We ran DFT-r2SCAN on an Ag atom occupying a Lu lattice site in C-type Lu₂Si₂O₇ (1 in 6) and found that its net spin moment of the cell is 2 μB and its largest spin moment on one atom is 0.795 μB.

We ran DFT (LDA) on HfPtSi2 [Pmn21] and found that its density of states within about 0.2 eV of the Fermi level is 0.277 states/eV per atom.

When a neutral Ga-on-In antisite defect (site 1 of 2) in Sc₂In₂GaN₅ [R3m] (30-atom cell) is calculated with DFT-PBEsol, the mean outward shift of the defect site's first shell of neighbours is -0.097 Å and the largest shift of a host atom is 0.357 Å.

When the TlF (010) surface [Pmmn] (13.3 Å film) is calculated with WC (remark: doubtful: it includes the strain energy of another functional's geometry), the surface energy is 0.2 J/m2.

We ran HISS on CoPdNi₂ [P3m1] (remark: doubtful: the cells may be in different spin or electronic states, so their differences needn't come from the stated change) and found that its largest spin moment on one atom is 1.897 μB.

We ran HISS on a Sc atom occupying a Cu lattice site in L12 AuCu₃ [Pm3̄m] (1 in 24) and found that its density of states within about 0.4 eV of the Fermi level is 0.237 states/eV per atom.

We ran HISS on Zr₃Ti₂S₁₀ [C2/m] and found that its calculated smallest direct gap is 1.567 eV and its hole mass (harmonic mean over directions) is 0.702 m_e.

We ran r²SCAN+D3(BJ)-ATM on a W atom occupying a Mo lattice site in TiMoC [I4₁md] (1 in 10) and found that its substitution energy is 0.1 eV.